## a-Ga-Zn-O (cation ratio Ga:Zn = 1:1), Ga atom (bonded to 4 O; 3.85 Å from the defect) at interstitial H (charge -1; as a hydroxyl; nearest metals Zn at 2.2 Å, Ga at 2.5 Å, Zn at 2.5 Å, Zn at 2.7 Å and Ga at 3.0 Å)
r²SCAN results
remark: not checked against measurements; a learned potential made the glass; metals trap two of the electrons; without the cell's charged background, about 0.2 eV higher per unit of positive charge; with the core hole its sign may differ
Ga 1s binding energy shift in the initial-state approximation, relative to the Ga mean in the pristine film: -0.12 eV
ΔEB(Ga 1s, initial state) with respect to the same site in the defect-free cell: -0.20 eV

## non-crystalline In–Ga–Zn oxide with [In]:[Ga]:[Zn] = 4:1:1, Ga atom (bonded to 4 O; 3.93 Å from the defect) at an O vacancy holding one H (charge -1; as H on metal; the missing O was bonded to 3 In and 1 Zn; nearest metals In at 1.9 Å, Zn at 2.2 Å, In at 2.3 Å, In at 2.5 Å and Ga at 3.2 Å)
r²SCAN results
remark: not checked against measurements; a learned potential made the glass; it may ionize in a larger cell; metals trap two of the electrons, and in HSE06 such forms are almost never as stable as charge +1; without the cell's charged background, about 0.2 eV higher per unit of positive charge; with the core hole its sign may differ
Ga 1s binding energy shift in the initial-state approximation, relative to the Ga mean in the pristine film: -0.10 eV
ΔEB(Ga 1s, initial state) with respect to the same site in the defect-free cell: 0.00 eV

## non-crystalline In–Ga–Zn oxide with [In]:[Ga]:[Zn] = 3:2:1, Ga atom (bonded to 4 O; 3.09 Å from the defect) at an O vacancy holding two H (charge 0; as two H on metals; the missing O was bonded to 1 In, 1 Ga and 1 Zn; nearest metals Ga at 1.8 Å, Zn at 1.9 Å, In at 2.2 Å, Ga at 3.2 Å and Ga at 3.5 Å)
r²SCAN results
remark: not checked against measurements; a learned potential made the glass; with the core hole its sign may differ
Ga 1s binding energy shift in the initial-state approximation, relative to the Ga mean in the pristine film: 0.24 eV
ΔEB(Ga 1s, initial state) with respect to the same site in the defect-free cell: 0.07 eV

## a-Ga-Zn-O (cation ratio Ga:Zn = 5:1), Ga atom (bonded to 4 O; 2.34 Å from the defect) at interstitial H (charge -1; as a hydroxyl; nearest metals Ga at 2.3 Å, Ga at 2.4 Å, Ga at 2.6 Å, Zn at 2.7 Å and Ga at 3.1 Å)
r²SCAN results
remark: not checked against measurements; a learned potential made the glass; metals trap two of the electrons; without the cell's charged background, about 0.2 eV higher per unit of positive charge; with the core hole its sign may differ
Ga 1s binding energy shift in the initial-state approximation, relative to the Ga mean in the pristine film: -0.16 eV
ΔEB(Ga 1s, initial state) with respect to the same site in the defect-free cell: -0.06 eV

## a-Ga-Zn-O (cation ratio Ga:Zn = 2:1), Ga atom (bonded to 4 O; 2.86 Å from the defect) at interstitial H (charge -1; as a hydroxyl; nearest metals Ga at 2.3 Å, Zn at 2.5 Å, Ga at 2.7 Å, Zn at 2.8 Å and Ga at 2.9 Å)
r²SCAN results
remark: not checked against measurements; a learned potential made the glass; metals trap two of the electrons; without the cell's charged background, about 0.2 eV higher per unit of positive charge; with the core hole its sign may differ
Ga 1s binding energy shift in the initial-state approximation, relative to the Ga mean in the pristine film: -0.33 eV
ΔEB(Ga 1s, initial state) with respect to the same site in the defect-free cell: -0.11 eV

## non-crystalline In–Ga–Zn oxide with [In]:[Ga]:[Zn] = 1:4:1, Ga atom (bonded to 4 O; 3.57 Å from the defect) at an O vacancy holding one H (charge -1; as H on metal; the missing O was bonded to 1 In, 1 Ga and 1 Zn; nearest metals Ga at 1.5 Å, In at 1.8 Å, Zn at 2.3 Å, In at 3.4 Å and Ga at 3.6 Å)
r²SCAN results
remark: not checked against measurements; a learned potential made the glass; metals trap two of the electrons, and in HSE06 such forms are almost never as stable as charge +1; without the cell's charged background, about 0.2 eV higher per unit of positive charge; with the core hole its sign may differ
Ga 1s binding energy shift in the initial-state approximation, relative to the Ga mean in the pristine film: -0.21 eV
ΔEB(Ga 1s, initial state) with respect to the same site in the defect-free cell: -0.03 eV

## amorphous In-Ga oxide (In:Ga = 3:1), Ga atom (bonded to 4 O; 3.99 Å from the defect) at an O vacancy (charge 0; the missing O was bonded to 2 In and 2 Ga; nearest metals Ga at 1.7 Å, In at 2.3 Å, Ga at 2.4 Å, In at 2.5 Å and Ga at 3.5 Å)
r²SCAN results
remark: not checked against measurements; a learned potential made the glass; the structure isn't a minimum in HSE06; it may ionize in a larger cell; with the core hole its sign may differ
Ga 1s binding energy shift in the initial-state approximation, relative to the Ga mean in the pristine film: -0.34 eV
ΔEB(Ga 1s, initial state) with respect to the same site in the defect-free cell: -0.04 eV

## a-In-Ga-O (cation ratio In:Ga = 1:5), Ga atom (bonded to 4 O; to 5 O without the defect; 3.37 Å from the defect) at an O vacancy (charge +2; the missing O was bonded to 3 Ga; nearest metals Ga at 2.1 Å, Ga at 2.5 Å, Ga at 2.8 Å, Ga at 3.1 Å and Ga at 3.2 Å)
r²SCAN results
remark: not checked against measurements; a learned potential made the glass; without the cell's charged background, about 0.2 eV higher per unit of positive charge; with the core hole its sign may differ
Ga 1s binding energy shift in the initial-state approximation, relative to the Ga mean in the pristine film: 0.00 eV
ΔEB(Ga 1s, initial state) with respect to the same site in the defect-free cell: -0.13 eV

## non-crystalline In–Ga–Zn oxide with [In]:[Ga]:[Zn] = 1:2:1, Ga atom (bonded to 4 O; 2.89 Å from the defect) at an O vacancy holding one H (charge +1; as H on metal; the missing O was bonded to 1 In and 2 Ga; nearest metals Ga at 1.7 Å, In at 2.7 Å, Ga at 2.9 Å, Ga at 3.0 Å and Zn at 3.1 Å)
r²SCAN results
remark: not checked against measurements; a learned potential made the glass; without the cell's charged background, about 0.2 eV higher per unit of positive charge; with the core hole its sign may differ
Ga 1s binding energy shift in the initial-state approximation, relative to the Ga mean in the pristine film: 0.26 eV
ΔEB(Ga 1s, initial state) with respect to the same site in the defect-free cell: 0.56 eV

## a-In-Ga-O (cation ratio In:Ga = 2:1), Ga atom (bonded to 4 O; 3.67 Å from the defect) at interstitial H (charge -1; as H on metal; nearest metals In at 1.7 Å, In at 2.7 Å, In at 2.9 Å, In at 3.3 Å and In at 3.4 Å)
r²SCAN results
remark: not checked against measurements; a learned potential made the glass; usually not the lowest form at this charge; includes a lasting rearrangement of the glass; without the cell's charged background, about 0.2 eV higher per unit of positive charge; with the core hole its sign may differ
Ga 1s binding energy shift in the initial-state approximation, relative to the Ga mean in the pristine film: -0.17 eV
ΔEB(Ga 1s, initial state) with respect to the same site in the defect-free cell: -0.37 eV

## a-In-Ga-O (cation ratio In:Ga = 1:1), Ga atom (bonded to 5 O; 3.99 Å from the defect) at an O vacancy (charge 0; the missing O was bonded to 3 In and 1 Ga; nearest metals In at 1.7 Å, In at 2.0 Å, In at 2.4 Å, Ga at 2.4 Å and Ga at 3.4 Å)
r²SCAN results
remark: not checked against measurements; a learned potential made the glass; with the core hole its sign may differ
Ga 1s binding energy shift in the initial-state approximation, relative to the Ga mean in the pristine film: -0.29 eV
ΔEB(Ga 1s, initial state) with respect to the same site in the defect-free cell: 0.12 eV

## amorphous InGaZnO4 (cooled at 3 K/ps), Ga atom (bonded to 4 O; 3.23 Å from the defect) at interstitial H (charge -1; as H on metal; nearest metals In at 1.8 Å, Zn at 2.5 Å, Ga at 2.9 Å, In at 3.1 Å and Ga at 3.1 Å)
r²SCAN results
remark: not checked against measurements; a learned potential made the glass; usually not the lowest form at this charge; includes a lasting rearrangement of the glass; without the cell's charged background, about 0.2 eV higher per unit of positive charge; with the core hole its sign may differ
Ga 1s binding energy shift in the initial-state approximation, relative to the Ga mean in the pristine film: 0.02 eV
ΔEB(Ga 1s, initial state) with respect to the same site in the defect-free cell: -0.04 eV

## a-Ga-Zn-O (cation ratio Ga:Zn = 1:2), Ga atom (bonded to 4 O; 2.38 Å from the defect) at interstitial H (charge +1; as a hydroxyl; nearest metals Ga at 2.4 Å, Zn at 2.5 Å, Zn at 2.5 Å, Zn at 2.7 Å and Zn at 2.7 Å)
r²SCAN results
remark: not checked against measurements; a learned potential made the glass; includes a lasting rearrangement of the glass; without the cell's charged background, about 0.2 eV higher per unit of positive charge; with the core hole its sign may differ
Ga 1s binding energy shift in the initial-state approximation, relative to the Ga mean in the pristine film: 0.46 eV
ΔEB(Ga 1s, initial state) with respect to the same site in the defect-free cell: 0.22 eV

## amorphous In-Ga-Zn oxide (In:Ga:Zn = 2:3:1), Ga atom (bonded to 5 O; 3.99 Å from the defect) at an O vacancy with one H 2.5 Å away (charge -1; as H on metal; the missing O was bonded to 2 In, 1 Ga and 1 Zn; the metals nearest to the vacant site are In at 1.6 Å, Ga at 1.7 Å, Zn at 2.3 Å, In at 2.6 Å and In at 3.5 Å)
r²SCAN results
remark: not checked against measurements; a learned potential made the glass; metals trap two of the electrons, and in HSE06 such forms are almost never as stable as charge +1; without the cell's charged background, about 0.2 eV higher per unit of positive charge; with the core hole its sign may differ
Ga 1s binding energy shift in the initial-state approximation, relative to the Ga mean in the pristine film: 0.07 eV
ΔEB(Ga 1s, initial state) with respect to the same site in the defect-free cell: -0.04 eV

## Ga2O3 in the amorphous phase, Ga atom (bonded to 4 O; 3.17 Å from the defect) at an O vacancy (charge 0; the missing O was bonded to 3 Ga; nearest metals Ga at 1.5 Å, Ga at 1.6 Å, Ga at 2.1 Å, Ga at 3.2 Å and Ga at 3.4 Å)
r²SCAN results
remark: not checked against measurements; a learned potential made the glass; with the core hole its sign may differ
Ga 1s binding energy shift in the initial-state approximation, relative to the Ga mean in the pristine film: 0.06 eV
ΔEB(Ga 1s, initial state) with respect to the same site in the defect-free cell: 0.11 eV

## a-Ga-Zn-O (cation ratio Ga:Zn = 1:5), Ga atom (bonded to 5 O; to 4 O without the defect; 3.83 Å from the defect) at an O vacancy with one H 2.5 Å away (charge -1; as H on metal; the missing O was bonded to 1 Ga and 3 Zn; the metals nearest to the vacant site are Ga at 1.6 Å, Zn at 1.6 Å, Zn at 1.7 Å, Zn at 2.5 Å and Ga at 3.2 Å)
r²SCAN results
remark: not checked against measurements; a learned potential made the glass; metals trap two of the electrons, and in HSE06 such forms are almost never as stable as charge +1; without the cell's charged background, about 0.2 eV higher per unit of positive charge; with the core hole its sign may differ
Ga 1s binding energy shift in the initial-state approximation, relative to the Ga mean in the pristine film: 0.15 eV
ΔEB(Ga 1s, initial state) with respect to the same site in the defect-free cell: 0.05 eV

## non-crystalline In–Ga–Zn oxide with [In]:[Ga]:[Zn] = 2:1:2, Ga atom (neighbours O at 1.83, 1.94 and 1.95 Å; H at 1.55 Å; nearest metal Ga at 3.09 Å; 1.55 Å from the defect) at interstitial H (charge -1; as H on metal; nearest metals Ga at 1.6 Å, Ga at 1.9 Å, Zn at 3.1 Å, In at 3.1 Å and Ga at 3.4 Å)
r²SCAN results
remark: not checked against measurements; a learned potential made the glass; usually not the lowest form at this charge; includes a lasting rearrangement of the glass; without the cell's charged background, about 0.2 eV higher per unit of positive charge; with the core hole its sign may differ
Ga 1s binding energy shift in the initial-state approximation, relative to the Ga mean in the pristine film: 0.26 eV
ΔEB(Ga 1s, initial state) with respect to the same site in the defect-free cell: 0.16 eV

## amorphous In-Ga oxide (In:Ga = 1:2), Ga atom (neighbours O at 1.87, 1.88, 1.91 and 1.98 Å; H at 1.80 Å; nearest metal In at 3.05 Å; 1.8 Å from the defect) at interstitial H (charge -1; as H on metal; nearest metals Ga at 1.8 Å, In at 2.1 Å, In at 2.4 Å, In at 3.3 Å and Ga at 3.5 Å)
r²SCAN results
remark: not checked against measurements; a learned potential made the glass; usually not the lowest form at this charge; includes a lasting rearrangement of the glass; without the cell's charged background, about 0.2 eV higher per unit of positive charge; with the core hole its sign may differ
Ga 1s binding energy shift in the initial-state approximation, relative to the Ga mean in the pristine film: -0.20 eV
ΔEB(Ga 1s, initial state) with respect to the same site in the defect-free cell: 0.25 eV

## non-crystalline In–Ga–Zn oxide with [In]:[Ga]:[Zn] = 1:1:2, Ga atom (bonded to 4 O; 3.18 Å from the defect) at interstitial H (charge +1; as a hydroxyl; nearest metals Zn at 2.3 Å, Zn at 2.4 Å, Ga at 2.8 Å, Zn at 3.1 Å and Ga at 3.2 Å)
r²SCAN results
remark: not checked against measurements; a learned potential made the glass; without the cell's charged background, about 0.2 eV higher per unit of positive charge; with the core hole its sign may differ
Ga 1s binding energy shift in the initial-state approximation, relative to the Ga mean in the pristine film: -0.12 eV
ΔEB(Ga 1s, initial state) with respect to the same site in the defect-free cell: -0.12 eV

## amorphous In-Ga-Zn oxide (In:Ga:Zn = 2:1:1), Ga atom (bonded to 4 O and 1 H; to 5 O without the defect; 1.77 Å from the defect) at an O vacancy holding one H (charge +1; as H on metal; the missing O was bonded to 1 In, 2 Ga and 1 Zn; nearest metals Ga at 1.8 Å, Zn at 1.8 Å, In at 2.2 Å, Ga at 2.9 Å and In at 3.7 Å)
r²SCAN results
remark: not checked against measurements; a learned potential made the glass; without the cell's charged background, about 0.2 eV higher per unit of positive charge; with the core hole its sign may differ
Ga 1s binding energy shift in the initial-state approximation, relative to the Ga mean in the pristine film: 0.51 eV
ΔEB(Ga 1s, initial state) with respect to the same site in the defect-free cell: 0.08 eV